Calculated properties

monoclinic HfO2 [P21/c], Lu on Hf's site next to interstitial Li | DFT-r2SCAN | binding energy Eb for (Lu_Hf–Li_i) (q = 0) formed from Lu_Hf (q = -1) + Li_i (q = +1) (positive = bound) 0.29 eV
alpha-Al2O3, zirconium incorporated on the aluminum sublattice neighboring germanium incorporated on the aluminum sublattice | PBE0 | binding energy Eb for (Ge_Al–Zr_Al) (q = +2) formed from Ge_Al (q = +1) + Zr_Al (q = +1) (positive = bound) -0.36 eV | binding energy Eb for (Ge_Al–Zr_Al) (q = 0) formed from Ge_Al (q = -1) + Zr_Al (q = +1) (positive = bound) 1.49 eV | binding energy Eb for (Ge_Al–Zr_Al) (q = -1) formed from Ge_Al (q = -1) + Zr_Al (q = 0) (positive = bound) 0.92 eV | binding energy Eb for (Ge_Al–Zr_Al) (q = -2) formed from Ge_Al (q = -1) + Zr_Al (q = -1) (positive = bound) 1.38 eV
low quartz (SiO2), sulfur incorporated on the oxygen sublattice neighboring arsenic incorporated on the silicon sublattice | DFT-r2SCAN | binding energy Eb for (As_Si–S_O) (q = +1) formed from As_Si (q = +1) + S_O (q = 0) (positive = bound) 1.02 eV | binding energy Eb for (As_Si–S_O) (q = 0) formed from As_Si (q = 0) + S_O (q = 0) (positive = bound) 1.14 eV | binding energy Eb for (As_Si–S_O) (q = -1) formed from As_Si (q = -1) + S_O (q = 0) (positive = bound) 1.22 eV
monoclinic ZrO2 [P21/c, no. 14], fluorine interstitial neighboring aluminum incorporated on the zirconium sublattice | DFT-HSE06 (remark: Al_Zr–F_i(0) can rearrange into a lower defect; Al_Zr–F_i can rearrange into a lower defect; the host may rearrange around Al_Zr(+1); F_i(+1) can rearrange into a lower defect; F_i can rearrange into a lower defect) | binding energy Eb for Fermi level at the host's own trapped hole's level (positive = bound) 1.31 eV
HfZrO4 [Pc, no. 7], oxygen divacancy, ordered alloy phase | PBE0 | binding energy Eb for (Vac_O–Vac_O) (q = +4) formed from Vac_O (q = +2) + Vac_O (q = +2) (positive = bound) -0.09 eV | binding energy Eb for (Vac_O–Vac_O) (q = +2) formed from Vac_O (q = +1) + Vac_O (q = +1) (positive = bound) 0.03 eV | binding energy Eb for (Vac_O–Vac_O) (q = +1) formed from Vac_O (q = 0) + Vac_O (q = +1) (positive = bound) 0.06 eV | binding energy Eb for (Vac_O–Vac_O) (q = 0) formed from Vac_O (q = 0) + Vac_O (q = 0) (positive = bound) 0.01 eV | binding energy Eb for (Vac_O–Vac_O) (q = -2) formed from Vac_O (q = -1) + Vac_O (q = -1) (positive = bound) 0.31 eV | binding energy Eb for (Vac_O–Vac_O) (q = -4) formed from Vac_O (q = -2) + Vac_O (q = -2) (positive = bound) 0.32 eV
wurtzite AlN [P63mc, no. 186], beryllium incorporated on the aluminum sublattice neighboring beryllium incorporated on the aluminum sublattice | DFT-HSE06 (remark: the host may rearrange around Be_Al–Be_Al(+1)) | binding energy Eb for (Be_Al–Be_Al) (q = +1) formed from Be_Al (q = 0) + Be_Al (q = 0) + h⁺ (positive = bound) 1.04 eV
β-Ga2O3, magnesium incorporated on the gallium sublattice neighboring aluminum incorporated on the gallium sublattice | DFT-r2SCAN | binding energy Eb for (Al_Ga–Mg_Ga) (q = 0) formed from Al_Ga (q = 0) + Mg_Ga (q = 0) (positive = bound) 0.04 eV | binding energy Eb for (Al_Ga–Mg_Ga) (q = -1) formed from Al_Ga (q = 0) + Mg_Ga (q = -1) (positive = bound) 0.02 eV
3C-SiC [F-43m, no. 216], oxygen incorporated on the carbon sublattice neighboring aluminum incorporated on the silicon sublattice | DFT-HSE06 | binding energy Eb for (Al_Si–O_C) (q = +1) formed from Al_Si (q = -1) + O_C (q = +2) (positive = bound) 1.81 eV